Computed values

formula & space group & case & functional & remark & result \\
\hline
MnNi6Sb & P-6m2 & Pt substituting for Ni (site 2 of 2), 1 in 18 & r2SCAN meta-GGA & not the ground state & mean density of states in a window of roughly ±0.4 eV centred on E$_F$ 0.745 states/eV per atom; near-E$_F$ spin polarization -39.85 %; total spin magnetic moment of the cell 19.28 Bohr magnetons; maximum local spin moment 3.893 Bohr magnetons \\
Ca$_5$In$_2$ & C2/c & neutral Ca monovacancy (V$_{Ca}$) (13-fold site), 28-atom cell & r2SCAN meta-GGA & - & mean density of states in a window of roughly ±0.4 eV centred on E$_F$ 0.727 states/eV per atom \\
B11 TiAu & P4/nmm & - & MS-B86bl & - & mean density of states in a window of roughly ±0.4 eV centred on E$_F$ 0.555 states/eV per atom \\
Sc2PAs & R-3m & - & HSE06 hybrid DFT & - & mean density of states in a window of roughly ±0.4 eV centred on E$_F$ 0.089 states/eV per atom \\
rhombohedral molybdenum diboride & - & Na-for-Mo substitution (Na$_{Mo}$), 1 in 8 & DFT (PBEsol) & - & mean density of states in a window of roughly ±0.4 eV centred on E$_F$ 0.256 states/eV per atom \\
Sr$_3$Ag$_3$Zn$_7$Ga & P-1 & middle pair & HSE06 hybrid DFT & - & mean density of states in a window of roughly ±0.4 eV centred on E$_F$ 0.372 states/eV per atom \\
Ta$_5$NbMo$_6$ & Immm & neutral Nb on the Ta site (Nb$_{Ta}$) (site 1 of 3), 24-atom cell & r²SCAN+SOC & - & mean density of states in a window of roughly ±0.4 eV centred on E$_F$ 0.725 states/eV per atom \\
AuAsTe & P-1 & - & HSE06 hybrid DFT & - & mean density of states in a window of roughly ±0.4 eV centred on E$_F$ 0.292 states/eV per atom \\
Ca$_2$CoSn$_8$ & P4/mmm & neutral Sn on the Ca site (Sn$_{Ca}$), 33-atom cell & vdW-DF3-opt1 & - & mean density of states in a window of roughly ±0.4 eV centred on E$_F$ 0.462 states/eV per atom \\
HfZr4MoN6 & P3m1 & C substituting for N (site 4 of 6), 1 in 24 & vdW-DF2 & - & mean density of states in a window of roughly ±0.4 eV centred on E$_F$ 0.428 states/eV per atom \\
SrMg2Ir4Si4 & I-42m & neutral Mg vacancy, 33-atom cell & rev-vdW-DF2 & - & mean density of states in a window of roughly ±0.4 eV centred on E$_F$ 0.391 states/eV per atom \\
titanium disilicide & C2/c & Nb-for-Ti substitution (Nb$_{Ti}$), 1 in 10 & vdW-DF-cx & - & mean density of states in a window of roughly ±0.4 eV centred on E$_F$ 0.314 states/eV per atom \\